{"formula": "Li5BC2", "sg": "R-3m", "xc": "HSE06 hybrid DFT", "theoretical bandgap energy [eV]": 1.65}
{"formula": "La4Mn2P2O5", "sg": "P-4m2", "xc": "r2SCAN meta-GGA", "magnetization M [μB per atom]": 0.00}